DFT results

Compound; Case; Theory; Remark; Result
*CHNH → *HCN + *H over W(110); -; harmonic transition-state theory on RPBE//rev-vdW-DF2; -; "log10 of the forward rate constant in s⁻¹ (200 °C) 4.0; log10 of the forward rate constant in s⁻¹ (300 °C) 5.6; log10 of the forward rate constant in s⁻¹ (400 °C) 6.7; log10 of the backward rate constant in s⁻¹ (300 °C, per site at unit coverages) -2.2"
elementary step HCOOH* + * → HCO* + OH* on Ru(0001); -; harmonic transition-state theory on RPBE//rev-vdW-DF2; -; "log10 of the forward rate constant in s⁻¹ (200 °C) 6.5; log10 of the forward rate constant in s⁻¹ (300 °C) 7.4; log10 of the forward rate constant in s⁻¹ (400 °C) 8.1; log10 of the backward rate constant in s⁻¹ (300 °C, per site at unit coverages) 6.9; log10 of the reaction probability per collision from the gas (300 °C) -7.7"
C₂H₄(ads) → 2 CH₂(ads) on Ir(111); -; harmonic transition-state theory on RPBE//rev-vdW-DF2; -; "log10 of the forward rate constant in s⁻¹ (200 °C) -2.6; log10 of the forward rate constant in s⁻¹ (300 °C) 0.2; log10 of the forward rate constant in s⁻¹ (400 °C) 2.1; log10 of the backward rate constant in s⁻¹ (300 °C, per site at unit coverages) 2.8; log10 of the reaction probability per collision from the gas (300 °C) -11.8"
splitting of chemisorbed Rh(CH₂CHCH) into a rhodium adatom and adsorbed CH₂CHCH on Rh(111); -; harmonic transition-state theory on RPBE//rev-vdW-DF2; -; "log10 of the forward rate constant in s⁻¹ (200 °C) 6.5; log10 of the forward rate constant in s⁻¹ (300 °C) 7.6; log10 of the forward rate constant in s⁻¹ (400 °C) 8.4; log10 of the backward rate constant in s⁻¹ (300 °C, per site at unit coverages) 11.1"
*AlHI₂ → *AlI₂ + *H over Mo(110); -; harmonic transition-state theory on optB88-vdW//rev-vdW-DF2; "the same calculation in rev-vdW-DF2 missed its lab check on barriers; a bond is so stretched that an adsorbate may be little more than its pieces; no saddle, as the path falls straight to the products; a reactant or product has no intact minimum; further bonds break past the saddle"; "log10 of the forward rate constant in s⁻¹ (200 °C) 11.9; log10 of the forward rate constant in s⁻¹ (300 °C) 12.1; log10 of the forward rate constant in s⁻¹ (400 °C) 12.2"
reaction TiCpCl2* → TiCpCl* + Cl* on Si-terminated C54-TiSi2(111); -; harmonic transition-state theory on RPBE//rev-vdW-DF2; -; "log10 of the forward rate constant in s⁻¹ (200 °C) 8.4; log10 of the forward rate constant in s⁻¹ (300 °C) 9.1; log10 of the forward rate constant in s⁻¹ (400 °C) 9.5; log10 of the backward rate constant in s⁻¹ (300 °C, per site at unit coverages) 9.2"
surface step Al(Me-amd)(CH₃)₂(ads) → Al(Me-amd)(CH₃)(ads) + CH₃(ads) on the Al/Ir termination of IrAl(110); Me-amd: N,N'-dimethylacetamidinate; harmonic transition-state theory on optB88-vdW//rev-vdW-DF2; "the same calculation in rev-vdW-DF2 missed its lab check on barriers; the barrier may be too low, as DFT didn't follow the whole path"; "log10 of the forward rate constant in s⁻¹ (200 °C) 7.6; log10 of the forward rate constant in s⁻¹ (300 °C) 8.4; log10 of the forward rate constant in s⁻¹ (400 °C) 9.0; log10 of the backward rate constant in s⁻¹ (300 °C, per site at unit coverages) 2.3; log10 of the reaction probability per collision from the gas (300 °C) 0.0"
RhH(PF₃)₂* dissociation into RhH(PF₃)* and PF₃* on the Al/Rh-terminated RhAl(110) surface; -; harmonic transition-state theory on optB88-vdW//rev-vdW-DF2; "the same calculation in rev-vdW-DF2 missed its lab check on barriers; no saddle, as the path falls straight to the products"; "log10 of the forward rate constant in s⁻¹ (200 °C) 6.4; log10 of the forward rate constant in s⁻¹ (300 °C) 7.6; log10 of the forward rate constant in s⁻¹ (400 °C) 8.5; log10 of the backward rate constant in s⁻¹ (300 °C, per site at unit coverages) 3.9"
decomposition of adsorbed SiH₂I₂ to adsorbed SiH₂I and adsorbed I on silicon-terminated tetragonal MoSi₂(112) with 16.9 extra silicon atoms preadsorbed per square nanometer; cell cross-section 1.24 nm^2; harmonic transition-state theory on optB88-vdW//rev-vdW-DF2; "the same calculation in rev-vdW-DF2 missed its lab check on clean surfaces' barriers; the surface itself rearranges; the layer rearranges into a lower form than its reference; the layer has a lower arrangement that the search missed; counts from the reactant's rearranged layer"; "log10 of the forward rate constant in s⁻¹ (200 °C) 9.9; log10 of the forward rate constant in s⁻¹ (300 °C) 10.3; log10 of the forward rate constant in s⁻¹ (400 °C) 10.6; log10 of the backward rate constant in s⁻¹ (300 °C, per site at unit coverages) -2.1"
the reaction Ru(CH3)Cl(CO)3* → RuCl(CO)3* + CH3* on Al-terminated RuAl(100); -; harmonic transition-state theory on RPBE//rev-vdW-DF2; no saddle, as the path falls straight to the products; "log10 of the forward rate constant in s⁻¹ (200 °C) 10.0; log10 of the forward rate constant in s⁻¹ (300 °C) 10.6; log10 of the forward rate constant in s⁻¹ (400 °C) 10.9; log10 of the backward rate constant in s⁻¹ (300 °C, per site at unit coverages) 2.9"
the reaction C2H5* → CH3CH* + H* on Al-terminated θ-CuAl2(001); -; harmonic transition-state theory on rev-vdW-DF2; this method missed its lab check on barriers; "log10 of the forward rate constant in s⁻¹ (200 °C) -1.5; log10 of the forward rate constant in s⁻¹ (300 °C) 1.0; log10 of the forward rate constant in s⁻¹ (400 °C) 2.8; log10 of the backward rate constant in s⁻¹ (300 °C, per site at unit coverages) 1.2"
AlClF₂* → AlF₂* + Cl* step on the Al-terminated γ-TiAl(110) slab; -; harmonic transition-state theory on optB88-vdW//rev-vdW-DF2; the same calculation in rev-vdW-DF2 missed its lab check on barriers; "log10 of the forward rate constant in s⁻¹ (200 °C) 7.6; log10 of the forward rate constant in s⁻¹ (300 °C) 8.6; log10 of the forward rate constant in s⁻¹ (400 °C) 9.2; log10 of the backward rate constant in s⁻¹ (300 °C, per site at unit coverages) 11.9; log10 of the reaction probability per collision from the gas (300 °C) 0.0"
SiCl₂CH₃* → CH₃* + SiCl₂* on TiSi(210) (Si-term., b < c < a); -; harmonic transition-state theory on optB88-vdW//rev-vdW-DF2; the same calculation in rev-vdW-DF2 missed its lab check on barriers; "log10 of the forward rate constant in s⁻¹ (200 °C) -0.9; log10 of the forward rate constant in s⁻¹ (300 °C) 1.6; log10 of the forward rate constant in s⁻¹ (400 °C) 3.3; log10 of the backward rate constant in s⁻¹ (300 °C, per site at unit coverages) 8.5"
AlHCl* → AlH* + Cl* on Al/Sc-terminated Al₃Sc(111); -; harmonic transition-state theory on rev-vdW-DF2; this method missed its lab check on barriers; "log10 of the forward rate constant in s⁻¹ (200 °C) 9.8; log10 of the forward rate constant in s⁻¹ (300 °C) 10.3; log10 of the forward rate constant in s⁻¹ (400 °C) 10.7; log10 of the backward rate constant in s⁻¹ (300 °C, per site at unit coverages) 10.7"
the reaction N(CH3)2* → CH3NCH2* + H* on Ru/Si-terminated CsCl-type RuSi(110); -; harmonic transition-state theory on optB88-vdW//rev-vdW-DF2; the same calculation in rev-vdW-DF2 missed its lab check on barriers; "log10 of the forward rate constant in s⁻¹ (200 °C) 4.6; log10 of the forward rate constant in s⁻¹ (300 °C) 6.0; log10 of the forward rate constant in s⁻¹ (400 °C) 7.0; log10 of the backward rate constant in s⁻¹ (300 °C, per site at unit coverages) 7.1"
TiHI₃* + H* -> TiI₃* + H₂* step on the Al-terminated Al₃Ti(110) slab; -; harmonic transition-state theory on r2SCAN+rVV10//rev-vdW-DF2; "the same calculation in rev-vdW-DF2 missed its lab check on barriers; may include the slab's own magnetism; the saddle is only one stage's, and another may be higher; DFT didn't follow the whole path"; "log10 of the forward rate constant in s⁻¹ (200 °C, per site at unit coverages) 5.7; log10 of the forward rate constant in s⁻¹ (300 °C, per site at unit coverages) 7.3; log10 of the forward rate constant in s⁻¹ (400 °C, per site at unit coverages) 8.4; log10 of the backward rate constant in s⁻¹ (300 °C, per site at unit coverages) 7.5"
the reaction TaNI* → TaN* + I* on N-terminated ε-TaN(10-11); -; harmonic transition-state theory on rev-vdW-DF2; this method missed its lab check on barriers; "log10 of the forward rate constant in s⁻¹ (200 °C) 9.9; log10 of the forward rate constant in s⁻¹ (300 °C) 10.3; log10 of the forward rate constant in s⁻¹ (400 °C) 10.6; log10 of the backward rate constant in s⁻¹ (300 °C, per site at unit coverages) 9.6"
splitting of chemisorbed SiBrCl into adsorbed SiBr and a chlorine adatom on Si-terminated TaSi₂(101̄2); -; harmonic transition-state theory on rev-vdW-DF2; "this method missed its lab check on barriers; the saddle is mainly another motion than the bond's breaking"; "log10 of the forward rate constant in s⁻¹ (200 °C) 9.2; log10 of the forward rate constant in s⁻¹ (300 °C) 9.7; log10 of the forward rate constant in s⁻¹ (400 °C) 10.1; log10 of the backward rate constant in s⁻¹ (300 °C, per site at unit coverages) 3.3"
AlClI₃* → AlClI₂* + I* on Al/Co-terminated CoAl(110); -; harmonic transition-state theory on optB88-vdW//rev-vdW-DF2; "the same calculation in rev-vdW-DF2 missed its lab check on barriers; the saddle is mainly another motion than the bond's breaking"; "log10 of the forward rate constant in s⁻¹ (200 °C) 11.4; log10 of the forward rate constant in s⁻¹ (300 °C) 11.5; log10 of the forward rate constant in s⁻¹ (400 °C) 11.7"
H loss from cyclo[CH(O)CHCHCHCHCHCHCH]* to the surface, giving cyclo[C(O)CHCHCHCHCHCHCH]* + H*, on Cu(111); -; harmonic transition-state theory on rev-vdW-DF2; this method missed its lab check on barriers; "log10 of the forward rate constant in s⁻¹ (200 °C) 8.0; log10 of the forward rate constant in s⁻¹ (300 °C) 9.0; log10 of the forward rate constant in s⁻¹ (400 °C) 9.7; log10 of the backward rate constant in s⁻¹ (300 °C, per site at unit coverages) 3.1"